Simulation summary

Al2PSb in R3m, (11-20) facet, 10.3 Å film by DFT-LDA → electron affinity 4.79 eV
CdZnSeTe in P3m1, (11-20) facet, 8.7 Å film by PBE+D3(BJ) → electron affinity 3.95 eV
r-boron nitride in R3m, isolated sheet, 4 layers by DFT-LDA (remark: doubtful) → electron affinity 1.82 eV; vs experiment: BN (cubic, F-43m): electron affinity -0.3 eV
PbZnSSe in P3m1, (11-20) surface, 5.9 Å film by hybrid DFT (HSE06) (remark: doubtful: the cells may differ in a second way, such as a distortion that only some of them made, so their differences needn't come from the stated change) → electron affinity 3.29 eV